crystal  symmetry  method  remark  formation enthalpy [eV per atom]
Al5Cu4Ta  P4/mmm  PET-OMat-S (machine-learned potential)  doubtful: it relaxed to a cell whose proportions differ from the given one's by over 8%  -0.18
Co5W  P-62m  r2SCAN  doubtful: it includes the strain energy of another functional's geometry  0.16
ZrTe  P63mc  PET-OMAD-S (machine-learned potential)  -  -0.35
InTlSc2Se4  P2/m  HSE06  doubtful: it includes the strain energy of another functional's geometry  -1.39
TaNbN2  Pc  r2SCAN  -  -1.33
AlFe3Mg2  R-3m  r2SCAN  doubtful  0.04
Ni3CoGe2Si2  Amm2  PBEsol  -  -0.40
Sc3Ru2Ga  P4/mmm  r²SCAN+D3(BJ)-ATM  -  -0.71
CsRbZn2SbP  P-3m1  SOGGA  -  -0.27
Ba6NiAg  P-31c  r2SCAN  -  -0.03
Ga8PAs4Sb3  R3m  r2SCAN  -  -0.33
NiCo2Ge  P4/mmm  HSE06  doubtful  -0.24